Computed values

Within DFT (r2SCAN), PmB$_3$H$_{12}$ [Fm$\bar{3}$c, #226] is found to have an E$_{form}$ of -0.33 eV atom⁻¹. (NH$_3$OH)$_2$SiF$_6$·2H$_2$O [C2/c, #15] was studied in r2SCAN+rVV10, where its mean net atomic charge of N from Bader analysis equals -0.61 e, its mean net atomic charge of H from Bader analysis equals 0.59 e, its mean net atomic charge of Si from Bader analysis equals 3.41 e, its mean net atomic charge of O from Bader analysis equals -1.01 e and its mean net atomic charge of F from Bader analysis equals -0.86 e. AgCu$_7$ [P$\bar{1}$, #2] was studied in DFT (r2SCAN), where its L* equals 85, its a* equals 0.00, its CIELAB b* equals 9 and its metric chroma C*$_{ab}$ equals 9. Within r2SCAN+rVV10, CuSrTl$_2$Br$_5$ [Cmc2$_1$, #36] is found to have a volume per atom of 30.9 Å³ per atom. AlInFeF$_6$ [C2, #5] was studied in r2SCAN+U, where its mean net atomic charge of Fe from Bader analysis equals 1.60 e, its mean net atomic charge of In from Bader analysis equals 0.99 e, its mean net atomic charge of Al from Bader analysis equals 2.63 e and its mean net atomic charge of F from Bader analysis equals -0.87 e. Al$_2$Co$_3$Mn [P$\bar{3}$m1, #164] was studied in DFT (r2SCAN) (remark: metallic, and in good metals electrons carry most of the heat), where its bulk modulus divided by modulus of rigidity equals 1.62, its longitudinal acoustic velocity equals 7.06 km/s, its S-wave velocity V$_S$ equals 4.11 km/s, its mean sound velocity v$_m$ equals 4.56 km/s, its Debye characteristic temperature equals 602 K and its minimum lattice thermal conductivity equals 1.7 W m-1 K-1. AlSiP$_3$ [Pnma, #62] was studied in DFT (r2SCAN), where its bulk modulus divided by modulus of rigidity equals 1.34, its longitudinal acoustic velocity equals 8.13 km/s, its S-wave velocity V$_S$ equals 4.97 km/s, its mean sound velocity v$_m$ equals 5.49 km/s, its Debye characteristic temperature equals 626 K and its minimum lattice thermal conductivity equals 1.5 W m-1 K-1. Within r2SCAN+rVV10, Sn$_3$MnSe$_4$ [Cmmm, #65] is found to have a d(log moment)/d(log volume) of 0.15 and a bulk modulus of 59.2 GPa. Within DFT (r2SCAN), Sn$_3$PdSr$_3$ [C2/m, #12] is found to have an orbital-resolved DOS at E$_F$ for Sr 4d (eV⁻¹ per Sr atom) of 0.27, an orbital-resolved DOS at E$_F$ for Pd 4d (eV⁻¹ per Pd atom) of 0.27, an orbital-resolved DOS at E$_F$ for Sn 5s (eV⁻¹ per Sn atom) of 0.021 and an orbital-resolved DOS at E$_F$ for Sn 5p (eV⁻¹ per Sn atom) of 0.38. Within r2SCAN+rVV10, AgK$_5$O$_2$Cl$_2$ [Cmmm, #65] is found to have a m$_h$* (∥ c) of 1.4 m_0, an a-axis hole mass m$_h$,a of 4.6 m_0 and an effective mass of holes in the b direction of 6.3 m_0. Within DFT (r2SCAN), BaMg2Zn [R3m] is found to have an orbital-resolved DOS at E$_F$ for Ba 5d (eV⁻¹ per Ba atom) of 1.18 and an orbital-resolved DOS at E$_F$ for Zn 3d (eV⁻¹ per Zn atom) of 0.004. Within r2SCAN+rVV10, C$_4$H$_9$N [P2$_1$/c, #14] is found to have a mean net atomic charge of C from Bader analysis of 0.17 e, a mean net atomic charge of H from Bader analysis of 0.05 e and a mean net atomic charge of N from Bader analysis of -1.10 e. Rh$_3$Ba$_2$O$_8$ [C2/m, #12] was studied in DFT (r2SCAN), where its splitting between the top valence band and the next same-spin band equals 0.01 eV. Co2MnGe [Fm-3m] was studied in DFT (r2SCAN), where its unscreened plasma energy of the conduction electrons equals 4.89 eV, its opaque-surface solar absorptance α$_{sol}$ equals 50 %, its visible transmittance T$_{vis}$ at a film thickness of 10 nm equals 27 % and its mean imaginary dielectric constant ε₂ due to interband transitions at wavelengths of 800 to 2500 nm equals 11. Within DFT (r2SCAN), SnPt$_6$Fe [P4/mmm, #123] is found to have a largest local spin moment inside an integration sphere of 3.67 μB. Hf3Au4Si2 [P-62m] was studied in DFT (r2SCAN), where its per-atom electron population of the occupied Hf(5d) states equals 3.2, its mean energy of the filled hafnium 5d states measured from the Fermi level equals -2.97 eV, its per-atom electron population of the occupied Au(5d) states equals 9.5, its mean energy of the filled gold 5d states measured from the Fermi level equals -5.82 eV, its per-atom electron population of the occupied Si(3p) states equals 3.2 and its mean energy of the filled silicon 3p states measured from the Fermi level equals -4.23 eV. Within r2SCAN+rVV10, C14H15FeNO2 [P21] is found to have a per-atom electron population of the occupied C(2p) states of 2.8, a DOS-weighted average of E − E$_{VBM}$ over occupied C 2p states of -5.45 eV, a per-atom electron population of the occupied O(2p) states of 4.5 and a DOS-weighted average of E − E$_{VBM}$ over occupied O 2p states of -4.62 eV. MnZnBaF$_6$ [P312, #149] was studied in r2SCAN+U, where its minimum Zn–F interatomic distance equals 2.04 Å, its minimum Mn–F interatomic distance equals 2.12 Å and its minimum Ba–F interatomic distance equals 2.62 Å. Within DFT (r2SCAN), Mg3TiNi2 [Fd-3m] is found to have a V$_{zz}$ at the Mg nucleus of 1.23 ×10²¹ V/m², a Mg-site field-gradient asymmetry parameter of 0.84, a modulus of the magnesium nuclear quadrupole coupling e²Qq/h of 5.91 MHz, a highest nuclear quadrupole resonance frequency of magnesium of 1.61 MHz, a V$_{zz}$ at the Ti nucleus of -4.59 ×10²¹ V/m² and a Ti-site field-gradient asymmetry parameter of 0.00. Within r2SCAN+U shifted to the HSE06 gap, VLi$_2$O$_2$F$_2$ [Cm, #8] is found to have a calculated absorption onset relative to the band gap of 0.00 eV, a photon energy at which the direct absorption coefficient reaches 10 μm⁻¹ of 2.79 eV, a direct absorption coefficient at 589 nm of 0.00 per μm and an ideal PCE at 0.5 μm absorber thickness (direct transitions only) of 7.2 %. AuCuTa [P$\bar{6}$m2, #187] was studied in DFT (r2SCAN), where its calculated electronic band gap equals 0.00 eV. Within r2SCAN+rVV10, K3Na3ScCl8 [R-3m, No. 166] is found to have an E$_{form}$ of -2.20 eV atom⁻¹. Within DFT (r2SCAN), Ag$_4$CaP$_2$ [R$\bar{3}$m, #166] is found to have an opaque-surface solar absorptance α$_{sol}$ of 57 %, a visible transmittance T$_{vis}$ at a film thickness of 10 nm of 23 %, a width of the hyperbolic frequency range of 0.00 eV and a mean imaginary dielectric constant ε₂ due to interband transitions at wavelengths of 800 to 2500 nm of 4.9. BiPr$_2$Rb$_3$S$_6$ [C2/m, #12] was studied in r2SCAN+rVV10, where its minimum Bi–S interatomic distance equals 2.86 Å, its minimum Pr–S interatomic distance equals 2.88 Å and its minimum Rb–S interatomic distance equals 3.31 Å. V$_2$NaKO$_6$ [C2/c, #15] was studied in DFT (r2SCAN), where its mean net atomic charge of K from Bader analysis equals 0.88 e, its mean net atomic charge of Na from Bader analysis equals 0.90 e, its mean net atomic charge of V from Bader analysis equals 2.25 e and its mean net atomic charge of O from Bader analysis equals -1.05 e. Within DFT (r2SCAN), Sc4AlN3 [P63/mmc] is found to have an E$_{form}$ of -1.73 eV atom⁻¹. Within DFT (r2SCAN), Zr$_3$HfO [Pm$\bar{3}$m, #221] is found to have an imaginary dielectric function ε$_2$ (interband only) at 3 eV of 12 and an imaginary dielectric function ε$_2$ (interband only) at 5 eV of 7.5. TlCrGeCl6 [P312] was studied in r2SCAN+U+rVV10, where its density-of-states mass of conduction electrons equals 6.7 m_0, its effective density of states at the conduction band edge at 300 K equals 4.4e+20 cm^-3, its energy difference from the first conduction band to the next with the same spin equals 0.00 eV, its m$_h$* equals 2.7 m_0, its density of states effective mass of holes equals 2.4 m_0 and its valence band effective density of states N$_v$ at 300 K equals 9.6e+19 cm^-3. Within r2SCAN+U, NaBaCrF6 [P312] is found to have a volume magnetization μ$_{0M}$ of 0.24 T. Within DFT (r2SCAN), Cu$_2$Sc$_5$ [C2/c, #15] is found to have a width of the hyperbolic frequency range of 0.00 eV and a mean imaginary dielectric constant ε₂ due to interband transitions at wavelengths of 800 to 2500 nm of 33. Bi$_2$La$_6$Sb$_3$Te [C2/m, #12] was studied in r2SCAN+rVV10, where its volume per atom equals 35.1 Å³ per atom. Within DFT (r2SCAN), Sc2InN [R-3m] is found to have a V$_{zz}$ at the Sc nucleus of 1.21 ×10²¹ V/m², a Sc-site field-gradient asymmetry parameter of 0.00, a modulus of the scandium nuclear quadrupole coupling e²Qq/h of 6.41 MHz, a highest nuclear quadrupole resonance frequency of scandium of 1.37 MHz, a V$_{zz}$ at the In nucleus of -28.8 ×10²¹ V/m² and an In-site field-gradient asymmetry parameter of 0.00.